{"formula": "amorphous In-Ga oxide (In:Ga = 1:2)", "case": "Ga atom (bonded to 5 O at 1.84 to 2.02 Å), defect-free, quenched sample 5", "xc": "r²SCAN with semicore states", "remark": "such values missed their lab check; a learned potential made the glass", "C_Q (e²qQ/h) of ⁷¹Ga [MHz]": -9.9}
{"formula": "amorphous multicomponent oxide with In, Ga and Zn cations in a mole ratio of 1:4:1", "case": "Ga atom (bonded to 5 O; 3.86 Å from the defect) at an O vacancy holding one H (charge -1; as H on metal; the missing O was bonded to 1 In, 2 Ga and 1 Zn; nearest metals Zn at 2.1 Å, In at 2.2 Å, Ga at 2.2 Å, Ga at 2.8 Å and Zn at 3.1 Å)", "xc": "DFT-r2SCAN", "remark": "such values missed their lab check; a learned potential made the glass; it may ionize in a larger cell; metals trap two of the electrons, and in HSE06 such forms are almost never as stable as charge +1", "C_Q (e²qQ/h) of ⁷¹Ga [MHz]": -21.3, "electric field gradient asymmetry parameter": 0.66}
{"formula": "amorphous In-Ga oxide (In:Ga = 1:5)", "case": "Ga atom (bonded to 5 O; to 4 O without the defect; 3.80 Å from the defect) at an O vacancy (charge +2; the missing O was bonded to 3 Ga; nearest metals Ga at 2.1 Å, Ga at 2.3 Å, Ga at 2.7 Å, Ga at 2.7 Å and Ga at 3.8 Å)", "xc": "DFT-r2SCAN", "remark": "such values missed their lab check; a learned potential made the glass", "C_Q (e²qQ/h) of ⁷¹Ga [MHz]": 13.4, "electric field gradient asymmetry parameter": 0.66}
{"formula": "amorphous indium-gallium oxide (2:1 In:Ga)", "case": "Ga atom (neighbours O at 1.84, 1.88, 1.98 and 2.04 Å; H at 1.77 Å; nearest metal In at 3.30 Å; 1.77 Å from the defect) at an O vacancy holding one H (charge +1; as H on metal; the missing O was bonded to 1 In and 2 Ga; nearest metals Ga at 1.8 Å, Ga at 2.0 Å, In at 2.6 Å, In at 3.3 Å and In at 3.3 Å)", "xc": "LAK on r²SCAN geometries", "remark": "such values missed their lab check; a learned potential made the glass", "C_Q (e²qQ/h) of ⁷¹Ga [MHz]": 11.8, "electric field gradient asymmetry parameter": 0.67}
{"formula": "amorphous multicomponent oxide with In, Ga and Zn cations in a mole ratio of 3:2:1", "case": "Ga atom (bonded to 5 O at 1.90 to 1.99 Å), pristine, quenched model 8", "xc": "LAK on r²SCAN geometries", "remark": "such values missed their lab check; a learned potential made the glass", "C_Q (e²qQ/h) of ⁷¹Ga [MHz]": 20.7}
{"formula": "amorphous multicomponent oxide with In, Ga and Zn cations in a mole ratio of 2:1:1", "case": "Ga atom (bonded to 4 O; 3.64 Å from the defect) at interstitial H (charge +1; as a hydroxyl; nearest metals Ga at 2.3 Å, In at 2.6 Å, In at 2.8 Å, Ga at 3.1 Å and In at 3.2 Å)", "xc": "HSE06 on r²SCAN geometries", "remark": "such values missed their lab check; a learned potential made the glass; includes a lasting rearrangement of the glass", "C_Q (e²qQ/h) of ⁷¹Ga [MHz]": 16.3}
{"formula": "amorphous multicomponent oxide with In, Ga and Zn cations in a mole ratio of 2:3:1", "case": "Ga atom (bonded to 4 O at 1.83 to 1.88 Å) (the lower in coupling of 2 such), pristine, quenched model 5", "xc": "LAK on r²SCAN geometries", "remark": "such values missed their lab check; a learned potential made the glass", "C_Q (e²qQ/h) of ⁷¹Ga [MHz]": -15.0}
{"formula": "amorphous gallium-zinc oxide (1:1 Ga:Zn)", "case": "Ga atom (bonded to 4 O; 2.61 Å from the defect) at interstitial H (charge -1; as H on metal; nearest metals Zn at 1.7 Å, Zn at 1.7 Å, Ga at 2.6 Å, Ga at 3.0 Å and Zn at 3.4 Å)", "xc": "LAK on r²SCAN geometries", "remark": "such values missed their lab check; a learned potential made the glass; the structure isn't a minimum in HSE06; usually not the lowest form at this charge", "C_Q (e²qQ/h) of ⁷¹Ga [MHz]": 9.7}
{"formula": "amorphous gallium-zinc oxide (5:1 Ga:Zn)", "case": "Ga atom (bonded to 4 O; to 5 O without the defect; 3.63 Å from the defect) at an O vacancy holding one H (charge +1; as H on metal; the missing O was bonded to 3 Ga and 1 Zn; nearest metals Ga at 1.7 Å, Ga at 2.1 Å, Ga at 2.3 Å, Zn at 2.8 Å and Ga at 3.5 Å)", "xc": "DFT-r2SCAN", "remark": "such values missed their lab check; a learned potential made the glass", "C_Q (e²qQ/h) of ⁷¹Ga [MHz]": -23.7, "electric field gradient asymmetry parameter": 0.23}
{"formula": "amorphous indium-gallium oxide (1:1 In:Ga)", "case": "Ga atom (bonded to 4 O; 3.00 Å from the defect) at interstitial H (charge -1; as a hydroxyl; nearest metals Ga at 2.4 Å, In at 2.5 Å, In at 2.6 Å, Ga at 2.6 Å and Ga at 2.8 Å)", "xc": "HSE06 on r²SCAN geometries", "remark": "such values missed their lab check; a learned potential made the glass; it may ionize in a larger cell; metals trap two of the electrons, and in HSE06 such forms are almost never as stable as charge +1; includes a lasting rearrangement of the glass", "C_Q (e²qQ/h) of ⁷¹Ga [MHz]": 26.4}
{"formula": "amorphous gallium-zinc oxide (2:1 Ga:Zn)", "case": "Ga atom (bonded to 4 O; 3.82 Å from the defect) at an O vacancy holding two H (charge +2; as one H on metal and a hydroxyl; the missing O was bonded to 2 Ga and 2 Zn; nearest metals Ga at 1.7 Å, Ga at 2.3 Å, Zn at 2.4 Å, Zn at 2.5 Å and Ga at 3.5 Å)", "xc": "LAK on r²SCAN geometries", "remark": "such values missed their lab check; a learned potential made the glass", "C_Q (e²qQ/h) of ⁷¹Ga [MHz]": -12.3}
{"formula": "amorphous multicomponent oxide with In, Ga and Zn cations in a mole ratio of 1:1:2", "case": "Ga atom (bonded to 4 O; 3.06 Å from the defect) at interstitial H (charge +1; as a hydroxyl; nearest metals Zn at 2.4 Å, Zn at 2.4 Å, Zn at 2.5 Å, In at 2.7 Å and Zn at 2.8 Å)", "xc": "HSE06 on r²SCAN geometries", "remark": "such values missed their lab check; a learned potential made the glass; includes a lasting rearrangement of the glass", "C_Q (e²qQ/h) of ⁷¹Ga [MHz]": 15.2}
{"formula": "amorphous multicomponent oxide with In, Ga and Zn cations in a mole ratio of 1:3:6", "case": "Ga atom (bonded to 5 O; to 4 O without the defect; 2.57 Å from the defect) at interstitial H (charge -1; as a hydroxyl; nearest metals Zn at 2.3 Å, Zn at 2.5 Å, Ga at 2.6 Å, Ga at 2.6 Å and Zn at 2.7 Å)", "xc": "LAK on r²SCAN geometries", "remark": "such values missed their lab check; a learned potential made the glass; it may ionize in a larger cell; metals trap two of the electrons, and in HSE06 such forms are almost never as stable as charge +1", "C_Q (e²qQ/h) of ⁷¹Ga [MHz]": -14.1}
{"formula": "a-Ga₂O₃", "case": "Ga atom (bonded to 4 O; 3.01 Å from the defect) at an O vacancy holding two H (charge +2; as one H on metal and a hydroxyl; the missing O was bonded to 3 Ga; nearest metals Ga at 1.8 Å, Ga at 1.9 Å, Ga at 2.3 Å, Ga at 3.0 Å and Ga at 3.7 Å)", "xc": "LAK on r²SCAN geometries", "remark": "such values missed their lab check; a learned potential made the glass", "C_Q (e²qQ/h) of ⁷¹Ga [MHz]": 14.8}
{"formula": "amorphous multicomponent oxide with In, Ga and Zn cations in a mole ratio of 3:1:2", "case": "Ga atom (bonded to 4 O; 2.79 Å from the defect) at interstitial H (charge +1; as a hydroxyl; nearest metals Zn at 2.4 Å, In at 2.5 Å, Zn at 2.7 Å, In at 2.8 Å and Ga at 2.8 Å)", "xc": "DFT-r2SCAN", "remark": "such values missed their lab check; a learned potential made the glass", "C_Q (e²qQ/h) of ⁷¹Ga [MHz]": 12.4, "electric field gradient asymmetry parameter": 0.15}
{"formula": "amorphous Ga-Zn oxide (Ga:Zn = 1:5)", "case": "Ga atom (bonded to 4 O; 3.56 Å from the defect) at interstitial H (charge -1; as H on metal; nearest metals Zn at 1.6 Å, Zn at 1.7 Å, Ga at 3.3 Å, Zn at 3.4 Å and Zn at 3.5 Å)", "xc": "HSE06 on r²SCAN geometries", "remark": "such values missed their lab check; a learned potential made the glass; usually not the lowest form at this charge; includes a lasting rearrangement of the glass", "C_Q (e²qQ/h) of ⁷¹Ga [MHz]": 33.1}